DFT results

CaPtP (space group P6_3/mmc, hexagonal) was studied in revTPSS, where its electronic density of states near the Fermi level (within about 0.2 eV) equals 0.480 states/eV per atom.
η-AuSn4 (space group Ccce, orthorhombic) (+1.6% biaxial strain in the (010) plane, other dimensions held) was studied in HISS+SOC, where its electronic density of states near the Fermi level (within about 0.2 eV) equals 0.386 states/eV per atom, its energy difference ΔE with respect to the unstrained lattice equals 5.188 meV per atom and its direction-averaged in-plane stress σip (positive for tension) equals 2.030 GPa.
YHf2Rh3 (space group P4/mmm, tetragonal) was studied in DFT (LDA), where its electronic density of states near the Fermi level (within about 0.2 eV) equals 0.803 states/eV per atom.
Within LDA (VWN), Fe2CoSn3 (space group Cmmm, orthorhombic) (remark: doubtful: the result may owe much to the strain of another method's geometry) is found to have an electronic density of states near the Fermi level (within about 0.2 eV) of 1.202 states/eV per atom, a spin polarization near EF of -53.15 % and a maximum spin magnetic moment on a single atom of 1.666 μB.
La2InGe3Al4 (space group Amm2, orthorhombic) was studied in DFT (r2SCAN), where its electronic density of states near the Fermi level (within about 0.2 eV) equals 0.388 states/eV per atom, its modulus of rigidity (Hill average) equals 15.42 GPa, its Young's modulus (Voigt–Reuss–Hill average) equals 42.97 GPa, its νH equals 0.394, its aggregate compressional wave velocity VP equals 3.979 km s⁻¹ and its transverse acoustic velocity vT in polycrystalline form equals 1.667 km s⁻¹.
Within DFT (PBEsol), Hf3AgGa2 (space group P4/mmm, tetragonal) is found to have an electronic density of states near the Fermi level (within about 0.2 eV) of 0.685 states/eV per atom, a modulus of rigidity (Hill average) of 56.01 GPa, a Young's modulus (Voigt–Reuss–Hill average) of 146.0 GPa, a c11 of 178.7 GPa, a c12 of 93.47 GPa and a c13 of 94.01 GPa.
Within DFT (PBEsol), Cr4In (space group I4/m, tetragonal) is found to have an electronic density of states near the Fermi level (within about 0.2 eV) of 0.823 states/eV per atom, a modulus of rigidity (Hill average) of 82.73 GPa, a Young's modulus (Voigt–Reuss–Hill average) of 219.9 GPa, a c11 of 300.7 GPa, a c12 of 185.6 GPa and a c13 of 146.4 GPa.
Ru5Ge2Si3 (space group P4/mmm) was studied in DFT (PBEsol), where its electronic density of states near the Fermi level (within about 0.2 eV) equals 0.145 states/eV per atom, its modulus of rigidity (Hill average) equals 104.7 GPa, its Young's modulus (Voigt–Reuss–Hill average) equals 277.0 GPa, its c11 equals 500.1 GPa, its c12 equals 136.5 GPa and its c13 equals 148.5 GPa.
ZrIr2Zn (space group P4/mmm, tetragonal) was studied in r2SCAN+SOC, where its electronic density of states near the Fermi level (within about 0.2 eV) equals 0.216 states/eV per atom and its average electron speed at the Fermi level equals 5.462 10⁵ m/s.
Within DFT (LDA), PdAuIn4 (space group P4/mmm, tetragonal) is found to have an electronic density of states near the Fermi level (within about 0.2 eV) of 0.345 states/eV per atom.
Within hybrid DFT (HSE06), TiNbGaC (space group P-3m1, trigonal) is found to have an electronic density of states near the Fermi level (within about 0.2 eV) of 0.262 states/eV per atom.
TiW (space group Pmm2, orthorhombic) was studied in hybrid DFT (HSE06) (remark: doubtful: the average over energy may be far from the value at the Fermi level itself, and can even change the other way), where its electronic density of states near the Fermi level (within about 0.2 eV) equals 0.456 states/eV per atom.
Within SOGGA, PtB (space group P63/mmc) is found to have an electronic density of states near the Fermi level (within about 0.2 eV) of 0.512 states/eV per atom and an average electron speed at the Fermi level of 5.258 10⁵ m/s.
GeTe3 (space group P4/mmm, tetragonal) was studied in DFT (r2SCAN) (remark: doubtful: the k-mesh, or the interpolation on it, may be too coarse), where its electronic density of states near the Fermi level (within about 0.2 eV) equals 0.364 states/eV per atom and its average electron speed at the Fermi level equals 12.02 10⁵ m/s.
Within DFT (PBEsol), In4BAs4Sb (space group R3m, rhombohedral) is found to have an electronic density of states near the Fermi level (within about 0.2 eV) of 0.089 states/eV per atom.
Sr2Au3Ge (space group R-3m) was studied in SCAN, where its electronic density of states near the Fermi level (within about 0.2 eV) equals 0.377 states/eV per atom.
Within MS-B86bl, MnNiIrSn (space group Pmmm, orthorhombic) is found to have an electronic density of states near the Fermi level (within about 0.2 eV) of 0.394 states/eV per atom, an average electron speed at the Fermi level of 4.952 10⁵ m/s, a spin polarization near EF of -13.73 % and a maximum spin magnetic moment on a single atom of 3.746 μB.
La2Cu2GeSn (space group P3m1, trigonal) (on the lattice of Y2Cu2GeSn) was studied in hybrid DFT (HSE06), where its electronic density of states near the Fermi level (within about 0.2 eV) equals 0.120 states/eV per atom.
HfW (space group P4/nmm, tetragonal) was studied in optB88-vdW, where its electronic density of states near the Fermi level (within about 0.2 eV) equals 1.273 states/eV per atom and its average electron speed at the Fermi level equals 3.285 10⁵ m/s.
Rh4CuAl5 (space group P-6m2, hexagonal) was studied in r2SCAN+SOC, where its electronic density of states near the Fermi level (within about 0.2 eV) equals 0.584 states/eV per atom.
VCu3 (space group Fm-3m) was studied in PBEsol+SOC, where its electronic density of states near the Fermi level (within about 0.2 eV) equals 0.557 states/eV per atom.
W2CuRh (space group Pmm2, orthorhombic) was studied in r2SCAN+SOC, where its electronic density of states near the Fermi level (within about 0.2 eV) equals 0.623 states/eV per atom and its average electron speed at the Fermi level equals 4.254 10⁵ m/s.
Within DFT (LDA), Pd (space group Fm-3m, cubic) is found to have an electronic density of states near the Fermi level (within about 0.2 eV) of 2.270 states/eV per atom, an average electron speed at the Fermi level of 2.900 10⁵ m/s, an unscreened plasma energy averaged over polarisation directions of 7.323 eV and a ρ0λ averaged over transport directions of 4.098 10⁻¹⁶ Ω m². Experimentally, it has a plasma energy of 5.5 eV.
Within optB88-vdW, Zr2PdAl3 (space group R-3m) (-1.5% uniaxial strain along [1-100]) is found to have an electronic density of states near the Fermi level (within about 0.2 eV) of 1.044 states/eV per atom, an energy difference ΔE with respect to the unstrained lattice of 2.357 meV per atom and an axial stress under uniaxial loading (tensile positive) of -2.860 GPa.
Within HISS, LaScSe2 (space group R-3m, rhombohedral) is found to have an electronic density of states near the Fermi level (within about 0.2 eV) of 0.392 states/eV per atom and an average electron speed at the Fermi level of 6.847 10⁵ m/s.
K2CdF6 (space group Fm-3m) (on the lattice of Rb2CdF6) was studied in DFT (r2SCAN) (remark: doubtful: a missing or small moment may come from starting with too little spin, or none), where its electronic density of states near the Fermi level (within about 0.2 eV) equals 0.979 states/eV per atom.
Nb2Al3 (space group P4/m, tetragonal) was studied in hybrid DFT (HSE06), where its electronic density of states near the Fermi level (within about 0.2 eV) equals 0.375 states/eV per atom.
Hf5AlN4 (space group I4/m) (at 6 GPa) was studied in DFT (r2SCAN), where its electronic density of states near the Fermi level (within about 0.2 eV) equals 0.291 states/eV per atom.
Within PBEsol+D3(BJ), beta-Sn is found to have an electronic density of states near the Fermi level (within about 0.2 eV) of 0.442 states/eV per atom, an average electron speed at the Fermi level of 13.26 10⁵ m/s, an unscreened plasma energy averaged over polarisation directions of 9.319 eV, a Drude plasma frequency for light polarized in the basal plane of 9.546 eV, a c-axis Drude plasma frequency of 8.847 eV and a ρ0λ averaged over transport directions of 8.265 10⁻¹⁶ Ω m².
Cu4As (space group I4/m, tetragonal) was studied in DFT (LDA), where its electronic density of states near the Fermi level (within about 0.2 eV) equals 0.289 states/eV per atom.
HfPt5 (space group Cmmm, orthorhombic) was studied in HSE12s, where its electronic density of states near the Fermi level (within about 0.2 eV) equals 0.539 states/eV per atom.
Within r2SCAN+D3(BJ)-ATM, BaCu2Al (space group P6_3/mmc, hexagonal) is found to have an electronic density of states near the Fermi level (within about 0.2 eV) of 0.506 states/eV per atom.